First-principles data

clean (110) surface of GaAs, surface Ga atom (bonded to 3 As, and to Cl of the adsorbate; 0.3 Å below the adsorbate-free surface's top heavy atom) beside reacted Si2Cl6 (split into Cl5Si2 (on As) and Cl (on Ga)), at a coverage of 0.74/nm²
functional: PBEsol ΔSCF on r2SCAN+rVV10 geometries
remark: its lab check passed, but had no case like this; its calibration, in a metal, may not carry over; other products may be lower
binding energy E<sub>b</sub> of the gallium 2p3/2 level with respect to the vacuum level of the surface without adsorbates (calibrated to one measured line): 1121.79 eV

amorphous In-Ga-Zn oxide (In:Ga:Zn = 3:2:1), O atom (bonded to 1 In and 2 Ga; to 2 In and 2 Ga without the defect; 3.31 Å from the defect) at an O vacancy holding two H (charge +2; as one H on metal and a hydroxyl; the missing O was bonded to 2 In, 1 Ga and 1 Zn; nearest metals Zn at 1.8 Å, Ga at 1.9 Å, In at 2.8 Å, In at 2.8 Å and In at 3.2 Å)
functional: DFT (r2SCAN)
remark: such values missed their lab check; a learned potential made the glass
¹⁷O quadrupolar coupling constant C_Q: 3.90 MHz
electric field gradient asymmetry parameter: 0.40

glassy In<sub>2</sub>O<sub>3</sub>, O atom (bonded to 4 In at 2.11 to 2.43 Å), sample 7, generated by quenching, no defect introduced
functional: r2SCAN with semicore states
remark: such values missed their lab check; a learned potential made the glass
¹⁷O quadrupolar coupling constant C_Q: -2.21 MHz

amorphous SiO<sub>2</sub> surface with 4.1 OH groups per nm², band of the bend of OH bonded to Si (mixed with the antisymmetric Si-O stretch of OH bonded to Si; the 2nd highest in wavenumber of 3 such; one mode per cell) at the reacting site after the step (O)2Hf(NEtMe)2* + H2O → (O)2Hf(NEtMe)(OH)* + HNEtMe (earlier: Hf(NEtMe)4 binds at O-H and loses NEtMe as HNEtMe, then the grafted group loses NEtMe as HNEtMe to another O-H), cell covering 1.5 square nanometres
functional: DFT (PBEsol)
remark: not checked against measurements; one small patch, and a learned potential made the glass; the product may have lower forms
IR band intensity per simulation cell (electric field along the surface normal): 8.9 km/mol